DFT results

Q: What does r²SCAN ΔSCF on r²SCAN+rVV10 geometries give for a surface Ru atom (bonded to 6 Al and 4 Ru, and to Cl of the adsorbate; 0.1 Å above the adsorbate-free surface's top heavy atom) beside intact adsorbed PCl3 on clean RuAl(110) surface (at a coverage of 1.00/nm²) (remark: its lab check passed, but had no case like this; at best metastable, as a reacted form is lower)?
A: The ΔBE(Ru 3d5/2) vs. the substrate peak is 0.10 eV, the initial-state contribution to the Ru 3d5/2 core-level shift relative to the substrate peak is 0.21 eV and the core-hole screening contribution to the Ru 3d5/2 BE shift relative to the substrate signal is -0.11 eV.